Formula, Space group, Case, Functional, Remark, Result, experiment
Cd₄Zn₃S₆Se, No. 160, -, WC, -, hole mass (harmonic mean over directions) 0.408 m_e, -
C₃₄H₂₂S₄, No. 12, under 1 GPa, r2SCAN+D3(BJ), -, hole mass (harmonic mean over directions) 0.992 m_e, -
C₃₀H₂₀, No. 2, under 1 GPa, HISS, doubtful, hole mass (harmonic mean over directions) 5.722 m_e, -
C₂H₆Zn, No. 14, under 1 GPa, r2SCAN+D3(BJ), doubtful, hole mass (harmonic mean over directions) 2.029 m_e, -
SrNiF₆, No. 148, -, DFT (PBEsol), doubtful, hole mass (harmonic mean over directions) 4.085 m_e, -
NaLiNb₂Se₄, No. 164, -, DFT (r2SCAN), -, hole mass (harmonic mean over directions) 0.676 m_e; shear modulus (Hill average) 47.66 GPa; Young's modulus (Hill average) 116.8 GPa; elastic constant C11 150.9 GPa; elastic constant C12 43.16 GPa, -
C₆H₂B₂Cl₂Se₄, No. 2, under biaxial strain of -2% in the (001) plane, BEEF-vdW, doubtful, hole mass (harmonic mean over directions) 2.432 m_e, -
LiCdI₃, No. 12, -, vdW-DF3-opt1, -, hole mass (harmonic mean over directions) 0.775 m_e, -
15R-SiC, R3m, +1.5% shear strain between [11-20] and [1-100], GFN1-xTB (tight binding), -, hole mass (harmonic mean over directions) 1.043 m_e; energy relative to the unstrained cell 1.088 meV/atom; shear stress 2.060 GPa, "SiC (6H, P63mc): hole mass 1 m_e (p-type, Hall measurements)"
Cs₂ZnSnTeSe₃, No. 8, -, DFT (PBEsol), -, hole mass (harmonic mean over directions) 0.508 m_e, -
C8H10, P21/c, at 3 GPa, rVV10, doubtful, hole mass (harmonic mean over directions) 3.538 m_e, -
Ba₅Sb₂OS, No. 123, -, DFT (r2SCAN), -, hole mass (harmonic mean over directions) 0.287 m_e, -
CaLi₄P₂, No. 166, -, DFT (r2SCAN), -, hole mass (harmonic mean over directions) 0.448 m_e; median energy of the optical transitions 4.585 eV, -
FrAg₂CuSe₂, No. 12, -, DFT (r2SCAN), -, hole mass (harmonic mean over directions) 0.641 m_e; shear modulus (Hill average) 7.26 GPa; Young's modulus (Hill average) 18.73 GPa; Poisson's ratio (Hill average) 0.289; longitudinal speed of sound in a polycrystal 2.119 km/s, -
Be₂SnPbP₄, No. 82, -, optPBE-vdW, doubtful: the gap is so narrow that the bands may be inverted, hole mass (harmonic mean over directions) 0.183 m_e, -
BaCrO₄, No. 88, under 5 GPa, DFT (r2SCAN), -, hole mass (harmonic mean over directions) 2.127 m_e, -